Relaxed structures from a DFT study of Ir on Si's site at the 90° Shockley partial in Si (Fd-3m)

They can include metastable forms and reference structures, such as a clean host or a free molecule. Learned potentials proposed many of the starting structures, and made any amorphous part.

The defect in the dipole's cell (IrSi575), relaxed in r2SCAN:
576
Lattice="18.8433 -18.9121 -0.0004 21.0148 18.9121 -0.0003 0 0 15.3992" pbc="T T T"
Si 16.446 -12.997 0.042
Si 23.08 -12.994 0.044
Si 18.662 -12.208 0.036
Si 25.254 -12.161 0.037
Si 11.927 -9.857 0.028
Si 7.476 -6.658 0.049
Si 9.706 -5.79 0.045
Si 30.713 5.777 0.039
Si 32.941 6.653 0.043
Si 26.256 9.055 0
Si 28.496 9.854 0.029
Si 15.144 12.215 0.002
Si 21.752 12.211 0.035
Si 17.332 13.01 0.033
Si 23.968 12.997 0.046
Si 21.003 -16.154 0.097
Si 16.539 -15.358 0.081
Si 9.697 -3.373 0.066
Si 31.764 -2.859 0.115
Si 5.066 -2.75 0.106
Si 35.338 2.748 0.088
Si 8.649 2.897 0.127
Si 30.717 3.355 0.051
Si 4.338 3.565 0.1
Si 17.225 15.361 0.083
Si 23.868 15.357 0.088
Si 19.406 16.164 0.089
Si 37.903 -0.395 0.162
Si 2.479 0.4 0.186
Si 35.623 0.387 0.202
Si 4.737 -0.395 0.257
Si 31.301 -0.587 0.53
Si 9.093 0.619 0.531
Si 11.364 0.629 1.422
Si 29.05 -0.615 1.488
Si 15.751 -0.394 1.69
Si 24.652 0.406 1.731
Si 26.366 -5.928 1.85
Si 26.428 -3.592 1.818
Si 13.15 -3.474 1.822
Si 19.896 -3.541 1.833
Si 28.64 -2.902 1.801
Si 15.451 -2.741 1.818
Si 22.129 -2.737 1.828
Si 22.401 -0.386 1.775
Si 18.015 0.397 1.754
Si 18.289 2.749 1.815
Si 24.969 2.751 1.833
Si 11.778 2.912 1.781
Si 20.526 3.549 1.828
Si 27.267 3.489 1.842
Si 13.993 3.6 1.8
Si 14.053 5.939 1.839
Si 15.291 -9.841 1.926
Si 21.943 -9.847 1.918
Si 28.52 -9.799 1.867
Si 17.522 -9.057 1.916
Si 24.139 -9.041 1.908
Si 30.738 -6.791 1.866
Si 17.557 -6.693 1.876
Si 24.161 -6.697 1.871
Si 13.085 -5.856 1.877
Si 19.788 -5.902 1.869
Si 20.632 5.909 1.866
Si 27.335 5.866 1.888
Si 16.256 6.717 1.857
Si 22.866 6.698 1.876
Si 9.686 6.798 1.86
Si 16.273 9.066 1.89
Si 22.898 9.062 1.916
Si 11.905 9.808 1.867
Si 25.13 9.846 1.929
Si 18.475 9.857 1.911
Si 17.684 -16.145 2.012
Si 19.885 -15.354 2.012
Si 13.086 -13.021 1.974
Si 19.78 -12.997 1.967
Si 15.313 -12.213 1.962
Si 21.979 -12.203 1.962
Si 10.813 -9.029 1.954
Si 10.827 -6.623 1.958
Si 32.913 -5.969 1.956
Si 6.319 -5.889 1.98
Si 32.845 -3.639 2.019
Si 6.245 -3.517 2.018
Si 34.979 -2.756 2.023
Si 8.467 -2.651 2.027
Si 31.952 2.656 2.017
Si 5.438 2.766 2.035
Si 34.173 3.519 2.005
Si 7.568 3.659 2.04
Si 7.507 5.99 1.968
Si 29.596 6.623 1.953
Si 29.61 9.029 1.955
Si 18.434 12.212 1.951
Si 25.106 12.217 1.965
Si 20.634 13.004 1.963
Si 20.525 15.361 2.006
Si 22.727 16.15 2.018
Si 1.396 -0.402 2.096
Si 38.995 0.405 2.08
Si 34.608 -0.409 2.182
Si 5.808 0.42 2.204
Si 8.088 -0.313 2.389
Si 32.329 0.323 2.376
Si 12.379 -0.304 3.418
Si 28.045 0.31 3.471
Si 25.752 -0.396 3.62
Si 14.675 0.408 3.592
Si 29.646 -3.746 3.745
Si 25.424 -2.74 3.733
Si 12.027 -2.646 3.739
Si 19.081 -0.397 3.693
Si 21.334 0.41 3.704
Si 15 2.753 3.718
Si 17.221 3.547 3.742
Si 10.774 3.757 3.733
Si 18.636 -9.842 3.846
Si 25.224 -9.826 3.838
Si 14.167 -9.05 3.847
Si 20.851 -9.049 3.838
Si 27.422 -9.049 3.793
Si 14.197 -6.668 3.807
Si 20.883 -6.689 3.799
Si 27.425 -6.73 3.778
Si 29.644 -6.05 3.778
Si 16.451 -5.902 3.796
Si 23.098 -5.887 3.79
Si 16.551 -3.538 3.752
Si 23.202 -3.529 3.754
Si 18.81 -2.749 3.753
Si 28.397 2.657 3.754
Si 21.609 2.762 3.755
Si 23.87 3.549 3.762
Si 17.321 5.908 3.782
Si 23.971 5.912 3.801
Si 10.78 6.062 3.773
Si 12.999 6.74 3.772
Si 19.54 6.699 3.795
Si 26.225 6.68 3.816
Si 13.002 9.059 3.793
Si 19.568 9.059 3.833
Si 15.199 9.84 3.829
Si 21.785 9.849 3.845
Si 21.003 -16.154 3.945
Si 16.553 -15.35 3.932
Si 16.452 -12.99 3.892
Si 23.08 -12.994 3.893
Si 18.668 -12.204 3.887
Si 25.254 -12.16 3.886
Si 11.928 -9.851 3.879
Si 7.475 -6.658 3.9
Si 9.706 -5.789 3.895
Si 9.697 -3.373 3.916
Si 35.355 2.758 3.942
Si 30.728 3.383 3.909
Si 4.339 3.565 3.948
Si 30.716 5.796 3.892
Si 32.947 6.663 3.895
Si 26.254 9.059 3.852
Si 28.495 9.855 3.88
Si 15.167 12.172 3.872
Si 21.75 12.211 3.883
Si 17.342 13.003 3.885
Si 23.968 12.996 3.895
Si 17.238 15.356 3.936
Si 23.867 15.357 3.936
Si 19.418 16.161 3.942
Si 31.775 -2.882 3.962
Si 5.066 -2.75 3.954
Si 37.948 -0.393 4.023
Si 2.479 0.401 4.025
Si 8.648 2.895 3.978
Si 4.737 -0.395 4.101
Si 35.693 0.404 4.074
Si 31.331 -0.605 4.358
Si 9.091 0.617 4.382
Si 29.078 -0.612 5.318
Si 11.362 0.628 5.273
Si 15.749 -0.394 5.545
Si 28.655 -2.897 5.649
Si 22.426 -0.384 5.619
Si 18.012 0.399 5.613
Si 24.691 0.404 5.571
Si 11.777 2.911 5.633
Si 28.52 -9.797 5.716
Si 30.738 -6.785 5.713
Si 17.56 -6.69 5.726
Si 24.166 -6.692 5.72
Si 13.085 -5.855 5.728
Si 19.792 -5.899 5.719
Si 26.372 -5.921 5.698
Si 26.438 -3.582 5.664
Si 13.149 -3.474 5.674
Si 19.902 -3.538 5.681
Si 15.45 -2.74 5.671
Si 22.138 -2.734 5.674
Si 18.287 2.75 5.667
Si 24.979 2.751 5.679
Si 20.524 3.55 5.684
Si 27.279 3.484 5.686
Si 13.992 3.599 5.652
Si 14.053 5.939 5.694
Si 20.631 5.911 5.719
Si 27.34 5.864 5.735
Si 16.257 6.714 5.716
Si 22.865 6.699 5.731
Si 9.686 6.799 5.71
Si 11.905 9.812 5.715
Si 13.091 -13.016 5.824
Si 19.784 -12.993 5.818
Si 15.317 -12.209 5.812
Si 21.983 -12.199 5.812
Si 15.294 -9.838 5.776
Si 21.946 -9.843 5.768
Si 17.525 -9.054 5.766
Si 10.814 -9.027 5.806
Si 24.143 -9.037 5.758
Si 10.827 -6.622 5.809
Si 32.921 -5.979 5.804
Si 6.318 -5.887 5.829
Si 7.506 5.991 5.818
Si 29.599 6.627 5.808
Si 29.61 9.032 5.807
Si 16.276 9.061 5.758
Si 22.897 9.064 5.768
Si 25.129 9.847 5.781
Si 18.477 9.854 5.763
Si 18.439 12.208 5.805
Si 25.105 12.219 5.817
Si 20.639 13.001 5.816
Si 17.695 -16.141 5.864
Si 19.893 -15.35 5.863
Si 32.86 -3.652 5.868
Si 6.243 -3.515 5.867
Si 34.991 -2.759 5.87
Si 8.465 -2.65 5.877
Si 1.42 -0.401 5.947
Si 39.035 0.412 5.934
Si 31.962 2.66 5.863
Si 5.436 2.767 5.885
Si 34.182 3.525 5.856
Si 7.566 3.659 5.889
Si 20.531 15.358 5.86
Si 22.732 16.15 5.869
Si 34.638 -0.409 6.021
Si 5.8 0.419 6.054
Si 8.083 -0.313 6.24
Si 32.363 0.324 6.189
Si 12.376 -0.305 7.269
Si 28.085 0.318 7.328
Si 14.67 0.407 7.443
Si 19.1 -0.396 7.545
Si 25.785 -0.393 7.469
Si 27.424 -9.045 7.642
Si 20.888 -6.687 7.648
Si 27.429 -6.725 7.626
Si 29.648 -6.043 7.626
Si 16.453 -5.901 7.645
Si 23.102 -5.883 7.64
Si 29.663 -3.74 7.595
Si 16.555 -3.537 7.601
Si 23.209 -3.525 7.601
Si 18.817 -2.748 7.602
Si 25.432 -2.734 7.58
Si 12.025 -2.647 7.59
Si 21.364 0.406 7.557
Si 28.411 2.662 7.601
Si 14.999 2.751 7.569
Si 21.618 2.759 7.605
Si 17.22 3.544 7.595
Si 23.881 3.541 7.613
Si 10.774 3.76 7.583
Si 17.323 5.903 7.636
Si 10.779 6.066 7.624
Si 12.998 6.749 7.623
Si 19.539 6.701 7.647
Si 12.999 9.071 7.647
Si 16.456 -12.988 7.743
Si 23.081 -12.992 7.744
Si 18.671 -12.201 7.737
Si 25.255 -12.158 7.736
Si 11.93 -9.852 7.729
Si 18.639 -9.84 7.696
Si 25.226 -9.823 7.688
Si 14.168 -9.049 7.697
Si 20.854 -9.047 7.688
Si 7.474 -6.655 7.749
Si 14.199 -6.668 7.657
Si 9.705 -5.789 7.745
Si 30.722 5.788 7.742
Si 23.975 5.907 7.652
Si 26.23 6.673 7.666
Si 32.95 6.661 7.745
Si 19.57 9.06 7.686
Si 26.256 9.055 7.702
Si 15.193 9.859 7.689
Si 21.786 9.851 7.698
Si 28.494 9.859 7.73
Si 15.156 12.199 7.744
Si 21.752 12.212 7.737
Si 17.342 13.002 7.735
Si 23.968 12.998 7.747
Si 21.004 -16.153 7.799
Si 16.558 -15.348 7.782
Si 9.695 -3.372 7.767
Si 31.798 -2.887 7.805
Si 5.066 -2.75 7.807
Si 35.363 2.757 7.789
Si 8.647 2.897 7.828
Si 30.744 3.371 7.766
Si 4.339 3.566 7.8
Si 17.239 15.351 7.787
Si 23.867 15.358 7.79
Si 19.42 16.161 7.79
Si 37.972 -0.391 7.859
Si 2.478 0.401 7.888
Si 35.732 0.408 7.905
Si 4.736 -0.394 7.958
Si 31.411 -0.602 8.17
Si 9.088 0.619 8.231
Si 11.36 0.628 9.123
Si 29.165 -0.614 9.16
Si 15.75 -0.395 9.391
Si 24.743 0.391 9.442
Si 26.377 -5.914 9.545
Si 26.449 -3.575 9.507
Si 13.15 -3.474 9.523
Si 19.908 -3.538 9.531
Si 28.663 -2.883 9.495
Si 15.451 -2.741 9.519
Si 22.147 -2.734 9.525
Si 22.459 -0.387 9.478
Si 18.013 0.397 9.457
Si 18.289 2.748 9.516
Si 24.992 2.743 9.533
Si 11.776 2.911 9.482
Si 20.527 3.549 9.531
Si 27.29 3.474 9.54
Si 13.991 3.599 9.501
Si 14.052 5.939 9.542
Si 15.292 -9.843 9.626
Si 21.947 -9.843 9.618
Si 28.522 -9.789 9.567
Si 17.523 -9.057 9.616
Si 24.144 -9.034 9.608
Si 30.736 -6.762 9.572
Si 17.56 -6.692 9.575
Si 24.171 -6.689 9.569
Si 13.085 -5.855 9.577
Si 19.794 -5.899 9.568
Si 20.633 5.91 9.568
Si 27.345 5.857 9.586
Si 16.256 6.714 9.564
Si 22.867 6.698 9.579
Si 9.687 6.806 9.56
Si 16.275 9.061 9.606
Si 22.899 9.063 9.618
Si 11.903 9.83 9.569
Si 25.131 9.846 9.63
Si 18.476 9.858 9.615
Si 17.688 -16.144 9.719
Si 19.888 -15.352 9.716
Si 13.088 -13.032 9.672
Si 19.783 -12.994 9.669
Si 15.313 -12.216 9.662
Si 21.982 -12.199 9.663
Si 10.815 -9.027 9.655
Si 10.828 -6.622 9.658
Si 6.318 -5.888 9.681
Si 32.904 -5.918 9.675
Si 6.243 -3.515 9.719
Si 34.984 -2.759 9.712
Si 8.465 -2.65 9.728
Si 31.969 2.589 9.709
Si 5.438 2.768 9.736
Si 34.173 3.502 9.702
Si 7.568 3.662 9.74
Si 7.508 5.994 9.668
Si 29.599 6.631 9.651
Si 29.61 9.034 9.653
Si 18.436 12.212 9.658
Si 25.106 12.218 9.667
Si 20.637 13.004 9.667
Si 20.528 15.361 9.712
Si 22.729 16.152 9.722
Si 32.815 -3.574 9.781
Si 1.404 -0.4 9.808
Si 34.682 -0.407 9.831
Si 39.008 0.407 9.801
Si 5.804 0.421 9.907
Si 8.085 -0.312 10.091
Si 32.418 0.227 10.064
Si 12.377 -0.304 11.117
Si 28.245 0.288 11.225
Si 25.876 -0.414 11.332
Si 14.672 0.407 11.29
Si 16.555 -3.538 11.45
Si 18.817 -2.75 11.449
Si 25.45 -2.745 11.436
Si 12.026 -2.647 11.439
Si 19.094 -0.398 11.387
Si 21.354 0.406 11.392
Si 14.999 2.752 11.417
Si 17.221 3.544 11.443
Si 10.774 3.761 11.433
Si 18.635 -9.844 11.546
Si 25.232 -9.815 11.538
Si 14.168 -9.05 11.546
Si 20.851 -9.049 11.537
Si 27.43 -9.027 11.492
Si 14.199 -6.669 11.506
Si 20.888 -6.688 11.497
Si 27.439 -6.702 11.478
Si 29.655 -5.989 11.48
Si 16.453 -5.902 11.494
Si 23.104 -5.885 11.489
Si 29.673 -3.668 11.463
Si 23.219 -3.526 11.451
Si 28.432 2.655 11.455
Si 21.618 2.759 11.451
Si 23.881 3.543 11.458
Si 17.323 5.903 11.484
Si 23.976 5.907 11.499
Si 10.779 6.066 11.473
Si 12.998 6.747 11.47
Si 19.539 6.701 11.496
Si 26.23 6.673 11.512
Si 12.999 9.068 11.491
Si 19.569 9.061 11.535
Si 15.191 9.858 11.532
Si 21.786 9.851 11.546
Si 21.005 -16.152 11.649
Si 16.543 -15.357 11.635
Si 16.448 -12.996 11.593
Si 23.084 -12.989 11.594
Si 18.664 -12.206 11.587
Si 25.258 -12.151 11.586
Si 11.932 -9.852 11.578
Si 7.476 -6.658 11.6
Si 9.706 -5.789 11.595
Si 9.696 -3.373 11.616
Si 35.345 2.741 11.643
Si 30.744 3.387 11.583
Si 4.34 3.568 11.65
Si 30.724 5.798 11.58
Si 32.95 6.661 11.591
Si 26.257 9.054 11.551
Si 28.496 9.855 11.58
Si 15.152 12.197 11.579
Si 21.751 12.212 11.587
Si 17.336 13.009 11.587
Si 23.968 12.997 11.597
Si 17.23 15.359 11.634
Si 23.867 15.358 11.64
Si 19.412 16.162 11.644
Si 5.066 -2.749 11.657
Si 31.721 -2.575 11.654
Si 37.93 -0.394 11.734
Si 2.477 0.402 11.739
Si 8.648 2.897 11.677
Si 4.736 -0.394 11.808
Si 35.664 0.384 11.788
Ir 31.068 -0.374 11.913
Si 9.091 0.619 12.081
Si 11.362 0.629 12.972
Si 29.079 -0.639 13.219
Si 15.75 -0.395 13.239
Si 24.72 0.392 13.249
Si 22.443 -0.388 13.304
Si 18.013 0.396 13.303
Si 11.777 2.912 13.331
Si 13.992 3.6 13.35
Si 28.52 -9.79 13.414
Si 30.73 -6.769 13.405
Si 17.558 -6.696 13.424
Si 24.156 -6.706 13.421
Si 13.085 -5.856 13.426
Si 19.791 -5.902 13.417
Si 26.357 -5.94 13.403
Si 26.414 -3.612 13.381
Si 13.15 -3.475 13.372
Si 19.905 -3.541 13.378
Si 28.607 -2.909 13.382
Si 15.451 -2.741 13.367
Si 22.144 -2.736 13.37
Si 18.289 2.747 13.364
Si 24.988 2.742 13.375
Si 20.527 3.549 13.377
Si 27.287 3.476 13.382
Si 14.053 5.939 13.39
Si 20.633 5.91 13.416
Si 27.343 5.857 13.432
Si 16.256 6.714 13.412
Si 22.867 6.698 13.426
Si 9.686 6.805 13.408
Si 11.902 9.825 13.411
Si 13.072 -13.046 13.522
Si 19.779 -12.999 13.518
Si 15.301 -12.227 13.511
Si 21.978 -12.204 13.512
Si 15.286 -9.851 13.476
Si 21.94 -9.851 13.467
Si 17.519 -9.062 13.465
Si 10.814 -9.03 13.504
Si 24.136 -9.046 13.458
Si 10.828 -6.624 13.507
Si 6.319 -5.888 13.53
Si 32.884 -5.901 13.48
Si 32.799 -3.543 13.52
Si 31.909 2.602 13.539
Si 7.508 5.994 13.517
Si 29.601 6.621 13.501
Si 29.611 9.027 13.505
Si 16.274 9.062 13.45
Si 22.899 9.063 13.466
Si 25.131 9.846 13.479
Si 18.475 9.859 13.463
Si 18.435 12.214 13.505
Si 25.106 12.217 13.515
Si 20.636 13.004 13.516
Si 17.685 -16.147 13.566
Si 19.885 -15.355 13.565
Si 6.244 -3.516 13.568
Si 34.97 -2.756 13.566
Si 8.466 -2.65 13.577
Si 39.007 0.406 13.649
Si 5.438 2.768 13.585
Si 34.144 3.483 13.55
Si 7.568 3.662 13.589
Si 20.526 15.36 13.561
Si 22.727 16.151 13.571
Si 1.403 -0.401 13.656
Si 34.517 -0.432 13.701
Si 32.15 0.204 13.815
Si 5.805 0.42 13.756
Si 8.086 -0.312 13.94
Si 12.378 -0.305 14.966
Si 27.978 0.315 15.07
Si 14.673 0.407 15.139
Si 19.094 -0.398 15.233
Si 25.715 -0.402 15.196
Si 21.355 0.406 15.236
Si 27.421 -9.051 15.344
Si 20.88 -6.693 15.349
Si 27.424 -6.733 15.33
Si 29.645 -6.057 15.333
Si 16.451 -5.903 15.344
Si 23.093 -5.892 15.34
Si 29.646 -3.757 15.303
Si 16.555 -3.539 15.299
Si 23.192 -3.535 15.308
Si 18.817 -2.75 15.298
Si 25.409 -2.749 15.29
Si 12.026 -2.647 15.288
Si 28.38 2.652 15.317
Si 15 2.751 15.266
Si 21.616 2.759 15.299
Si 17.222 3.543 15.291
Si 23.879 3.543 15.302
Si 10.775 3.761 15.282
Si 17.323 5.902 15.331
Si 23.975 5.907 15.347
Si 10.78 6.067 15.321
Si 12.999 6.748 15.318
Si 19.54 6.7 15.344
Si 12.998 9.07 15.337
Si 18.633 -9.847 15.395
Si 25.223 -9.827 15.388
Si 14.165 -9.053 15.396
Si 20.847 -9.053 15.387
Si 14.197 -6.671 15.356
Si 26.229 6.674 15.36
Si 19.57 9.06 15.383
Si 15.187 9.87 15.369
Si 21.786 9.85 15.395
